First-principles data

compound; symmetry; method; remark; ΔE_mix vs. I4/m YSc4N5 and I4/m YAl4N5 [meV/atom]
YScAl3N5; No. 8; revTPSS; doubtful: it includes the strain energy of another functional's geometry; 49.75
YSc3AlN5; No. 8; revTPSS; doubtful: it includes the strain energy of another functional's geometry; 63.33